Simulation summary

crystal & space group & case & theory & remark & result \\
\hline
hexagonal MoTe$_{8}$TiW$_{2}$ & P$\bar{6}$m2 & Ti$_\text{W}^{0}$ center, 36-atom cell & BEEF-vdW & - & near-Fermi-level density of states (DOS, window half-width ≈ 0.4 eV) 0.434 states/eV per atom \\
tetragonal BaGa$_{2}$Ni$_{2}$ & I4/mmm & B$_\text{i}^{0}$ center, 25-atom cell & r2SCAN & - & near-Fermi-level density of states (DOS, window half-width ≈ 0.4 eV) 0.597 states/eV per atom \\
triclinic CGe$_{6}$Si & P1 & - & GFN1-xTB (tight binding) & - & near-Fermi-level density of states (DOS, window half-width ≈ 0.4 eV) 0.091 states/eV per atom \\
tetragonal AgPt$_{6}$Zr & P4/mmm & Vac$_\text{Pt}^{0}$ center (next to 4 Ag and 8 Pt), 32-atom cell & LDA & - & near-Fermi-level density of states (DOS, window half-width ≈ 0.4 eV) 0.796 states/eV per atom \\
cubic Al$_{12}$Mo & Im$\bar{3}$ & W$_\text{Mo}$ center, 1 in 4 & HSE06 & doubtful & near-Fermi-level density of states (DOS, window half-width ≈ 0.4 eV) 0.251 states/eV per atom \\
hexagonal Rh$_{3}$Ta$_{4}$ & P6/mmm & Vac$_\text{Rh}^{0}$ center, 28-atom cell & PBEsol & - & near-Fermi-level density of states (DOS, window half-width ≈ 0.4 eV) 0.797 states/eV per atom \\
orthorhombic Ir$_{2}$Si & Pnma & Cu$_\text{Si}$ center, 1 in 8 & TASK & - & near-Fermi-level density of states (DOS, window half-width ≈ 0.4 eV) 0.464 states/eV per atom \\
Y2Au4Zn5 & Fmmm & neutral Au-on-Zn antisite (site 3 of 3), 33-atom cell & vdW-DF3-opt1 & - & near-Fermi-level density of states (DOS, window half-width ≈ 0.4 eV) 0.384 states/eV per atom \\
trigonal Ag$_{6}$Au$_{5}$In$_{3}$ & P3m1 & Sn$_\text{In}$ center (site 3 of 3), 16.7% Sn & r2SCAN+SOC & - & near-Fermi-level density of states (DOS, window half-width ≈ 0.4 eV) 0.287 states/eV per atom \\
tetragonal BaRh$_{4}$Sn$_{6}$ & I$\bar{4}$2m & - & HSE12s & - & near-Fermi-level density of states (DOS, window half-width ≈ 0.4 eV) 0.240 states/eV per atom \\
tetragonal Ba$_{3}$Nb$_{2}$O$_{7}$ & I4/mmm & Ta$_\text{Nb}$ center, 1 in 4 & HSE06 & - & near-Fermi-level density of states (DOS, window half-width ≈ 0.4 eV) 0.208 states/eV per atom \\
tetragonal Al$_{2}$FeMn$_{2}$Ti$_{2}$V & P$\bar{4}$m2 & - & r2SCAN & doubtful & near-Fermi-level density of states (DOS, window half-width ≈ 0.4 eV) 0.838 states/eV per atom; spin polarisation of the electronic states near the Fermi level -27.81 %; maximum site-projected spin moment 3.170 μB \\